{"formula": "third transition state in the aqueous cleavage of the Si-O bond of Si(C3H7)(OH)2-OSiH3 (a cluster model of a low-k film or a silane's monolayer) by HF", "case": "3 further explicit waters, etchant at 1 mol/L, associative path; at this point: Si-O breaks", "xc": "B3LYP-D4/C-PCM", "Si–O(leaving group) distance [Å]": 2.313, "absolute value of the imaginary frequency [1/cm]": 122}
{"formula": "abstraction reaction Ga(CH3)3 + CH3 → Ga(CH2)(CH3)2 + CH4 in the gas phase", "xc": "transition-state theory with Eckart tunneling on CCSD(T)//ωB97X-D3(BJ)", "remark": "this method's rates of abstraction were about tenfold off measurements; its basis overbinds saddles with such heavy atoms, so the barrier is probably too low", "decadic logarithm of the reaction rate constant in cm³ per molecule per second at 100 °C in the high-pressure limit": -18.2, "decadic logarithm of the reaction rate constant in cm³ per molecule per second at 200 °C in the high-pressure limit": -17.1, "decadic logarithm of the reaction rate constant in cm³ per molecule per second at 300 °C in the high-pressure limit": -16.3, "decadic logarithm of the reaction rate constant in cm³ per molecule per second at 400 °C in the high-pressure limit": -15.6}
{"formula": "Ti(OMe)4 adsorbed on Si(100)-(2×1), with one H on each dimer atom", "case": "molecularly adsorbed at 0.85 per nm²", "xc": "r²SCAN+rVV10", "total Bader charge summed over the adsorbate atoms, net of nuclear charge [e]": -0.03, "shift in the local vacuum level above the surface upon adsorption [eV]": -0.21}
{"formula": "gas-phase dissociative ionization e⁻ + Si(iBu)F2 → SiF2⁺ + iBu + 2 e⁻", "xc": "ωB97M-V//ωB97X-D3(BJ)", "remark": "not checked against measurements", "thermochemical onset at 0 K [eV]": 12.29}
{"formula": "aqueous [Cu(C5HF6O2)(H2O)2]", "case": "distorted tetrahedral, singlet, ligand bound by 2 carbonyl O; ligand, in any protonation state: hexafluoroacetylacetonate", "xc": "ωB97M-V/SMD//B3LYP-D4 with no outer waters", "IAO net charge q(Cu) [e]": 0.76, "intrinsic atomic orbital charge on the hexafluoroacetylacetonate ligand [e]": -0.87, "average intrinsic atomic orbital (IAO) charge per coordinated water molecule [e]": 0.06, "maximum hydrogen IAO charge [e]": 0.432}
{"formula": "adsorbed NH3 on Ru(10-15)", "xc": "optB88-vdW//rev-vdW-DF2", "remark": "the same calculation in rev-vdW-DF2 missed its lab check", "adsorption energy (negative values indicate binding) [eV]": -1.33}
{"formula": "the gas-phase reaction TaH4 → TaH3 + H", "xc": "a collision-limit estimate on CCSD(T)//PBE0-D3(BJ)", "remark": "not checked against measurements; spin-orbit coupling is treated only roughly; the program warned about an electronic state", "upper limit of log10 k∞ (k∞ in s⁻¹) at 200 °C": -16.8, "upper limit of log10 k∞ (k∞ in s⁻¹) at 300 °C": -11.0, "upper limit of log10 k∞ (k∞ in s⁻¹) at 400 °C": -6.9}
{"formula": "WO(OH)Cl2* → WOCl2* + OH* on W(110)", "xc": "harmonic transition-state theory on r²SCAN+rVV10//rev-vdW-DF2", "remark": "the same calculation in rev-vdW-DF2 missed its lab check on barriers; further bonds break past the saddle", "log10(k_f/s⁻¹) at 200 °C": 4.7, "log10(k_f/s⁻¹) at 300 °C": 6.0, "log10(k_f/s⁻¹) at 400 °C": 6.9, "log10 k_b (s⁻¹ per site, unit coverages) at 300 °C": 4.2}
{"formula": "zinc telluride", "sg": "F-43m, #216", "case": "hydrogen interstitial at an intrinsic-type stacking fault with (111) fault plane, defect charge of +1", "xc": "HSE06 on r²SCAN geometries", "remark": "not checked against measurements", "minimum segregation energy over sites in the planar fault, for the side of the polar fault on which the defect has the lower energy, negative if bound to the fault [eV]": -0.019}
{"formula": "freestanding (-101)-oriented monoclinic ZrO2 (P21/c) thin film with a thickness of 8 cation layers", "case": "each face losing 1 O per 35 Å² and gaining 2 Cl for every O lost", "xc": "r²SCAN+rVV10", "remark": "not checked against measurements", "mean cation q_Bader (cation layer 1 from the surface, two-face average) [e]": 2.60, "mean cation q_Bader (cation layer 2 from the surface, two-face average) [e]": 2.68, "mean cation q_Bader (cation layer 3 from the surface, two-face average) [e]": 2.67, "mean cation q_Bader (cation layer 4 from the surface, two-face average) [e]": 2.67}
{"formula": "gaseous SiMe(CF3)", "case": "name: methyl(trifluoromethyl)silicon", "xc": "binary-encounter-Bethe (BEB) theory on Hartree-Fock orbitals with an ωB97M-V threshold", "remark": "not checked against measurements", "total cross section for ionization by electron impact at 70 eV [Å²]": 9.76, "total cross section for ionization by electron impact at 100 eV [Å²]": 9.91, "total cross section for ionization by electron impact at 200 eV [Å²]": 8.42, "total cross section for ionization by electron impact at 500 eV [Å²]": 5.26, "total cross section for ionization by electron impact at 1000 eV [Å²]": 3.28}
{"formula": "gas-phase dissociation Pt(cod) → Pt + cod", "case": "cod: 1,5-cyclooctadiene", "xc": "ωB97M-V//ωB97X-D3(BJ)", "remark": "not checked against measurements; a ground state's spin is unsure", "BDE(0 K) [eV]": 2.23}
{"formula": "amorphous In-Zn oxide (In:Zn = 1:1)", "case": "O atom (bonded to 3 In and 1 Zn; 3.42 Å from the defect) at interstitial H (charge -1; as a hydroxyl; nearest metals Zn at 2.4 Å, Zn at 2.5 Å, In at 2.5 Å, In at 2.6 Å and In at 2.7 Å)", "xc": "r²SCAN", "remark": "not checked against measurements; a learned potential made the glass; it may ionize in a larger cell; metals trap two of the electrons, and in HSE06 such forms are almost never as stable as charge +1; includes a lasting rearrangement of the glass; without the cell's charged background, about 0.2 eV higher per unit of positive charge; with the core hole its sign may differ", "initial-state chemical shift of the O 1s binding energy from its mean in the defect-free film [eV]": -0.38, "O 1s binding energy shift in the initial-state approximation, relative to the same atom without the defect [eV]": -0.97}
{"formula": "gaseous tetramethoxohafnium (Hf(OMe)4)", "case": "C atom (bonded to 3 H and O; one of 4 alike), gas phase, single molecule", "xc": "PBEsol ΔSCF on r²SCAN+rVV10 geometries", "remark": "its lab check passed, but lacked some of these elements", "C 1s core-electron binding energy (CEBE) relative to vacuum after calibration to a single measured line [eV]": 291.94, "carbon 1s core-electron binding energy shift (ΔCEBE) from C bonded to 4 H in gaseous CH4 [eV]": 1.10}
{"formula": "the gas-phase reaction Ru(tmm)(CO)2 + Si(OOH)(OSiH3)3 → RuH(OOSi(OSiH3)3)(tmm)(CO)2", "case": "second reactant: a molecular model of a hydroperoxide; surface modeled: silica; tmm: trimethylenemethane", "xc": "r²SCAN-D4//ωB97X-D3(BJ)", "remark": "not checked against measurements", "ΔH‡ (298 K, singlet path, vs. separated reactants) [kJ mol⁻¹]": 24.1}
{"formula": "free pair of neutral zirconium and iodine atoms", "case": "lowest-lying state found, measured from the free-atom dissociation limit", "xc": "scalar-relativistic ωB97M-V", "remark": "not checked against measurements", "E_int at R = 2.4 Å [eV]": -2.796}